First-principles data

When CdPb3STe3 (R3m) is calculated with PBEsol, the elastic constant C13 is 40.15 GPa, the elastic constant C33 is 68.84 GPa, the elastic constant C44 is 25.59 GPa, the Poisson's ratio (Hill average) is 0.322, the longitudinal speed of sound in a polycrystal is 3.126 km/s and the transverse speed of sound in a polycrystal is 1.602 km/s. When GaLuO3 (R32) is calculated with PBEsol, the elastic constant C13 is 126.1 GPa, the elastic constant C33 is 242.6 GPa, the elastic constant C44 is 66.46 GPa, the Poisson's ratio (Hill average) is 0.326, the longitudinal speed of sound in a polycrystal is 5.770 km/s and the transverse speed of sound in a polycrystal is 2.929 km/s. When Ti2AgAl3 (R-3m) is calculated with HSE06, the elastic constant C13 is 59.86 GPa, the elastic constant C33 is 254.6 GPa, the elastic constant C44 is 75.51 GPa, the largest spin moment on one atom is 0.931 μB, the Poisson's ratio (Hill average) is 0.227 and the longitudinal speed of sound in a polycrystal is 6.802 km/s. We ran PBEsol on Ba3Bi2O8 (R-3m) and found that its elastic constant C13 is 59.07 GPa, its elastic constant C33 is 174.2 GPa, its elastic constant C44 is 3.85 GPa and its Poisson's ratio (Hill average) is 0.408. When PbZnSSe (P63mc) is calculated with rVV10, the elastic constant C13 is 21.22 GPa, the elastic constant C33 is 67.16 GPa, the elastic constant C44 is 7.98 GPa and the Poisson's ratio (Hill average) is 0.340. When Ir2NiW (P4/mmm) is calculated with HSE06, the elastic constant C13 is 262.8 GPa, the elastic constant C33 is 526.4 GPa, the elastic constant C44 is 155.1 GPa, the Poisson's ratio (Hill average) is 0.317, the longitudinal speed of sound in a polycrystal is 5.282 km/s and the transverse speed of sound in a polycrystal is 2.733 km/s. When CaMgS2 (P4/mmm) is calculated with PBEsol, the elastic constant C13 is 29.95 GPa, the elastic constant C33 is 144.9 GPa, the elastic constant C44 is 38.52 GPa, the Poisson's ratio (Hill average) is 0.227, the longitudinal speed of sound in a polycrystal is 6.979 km/s and the transverse speed of sound in a polycrystal is 4.150 km/s. We ran PBEsol on AsBeK (P-6m2) and found that its elastic constant C13 is 7.10 GPa, its elastic constant C33 is 66.86 GPa, its elastic constant C44 is 18.17 GPa, its Poisson's ratio (Hill average) is 0.200, its longitudinal speed of sound in a polycrystal is 5.244 km/s and its transverse speed of sound in a polycrystal is 3.211 km/s.